formula, symmetry, functional, mass per unit volume [g cm⁻³], cohesive energy of the solid [eV/atom]
CuGaSi2N4, Pc, r²SCAN, 5.04, 5.23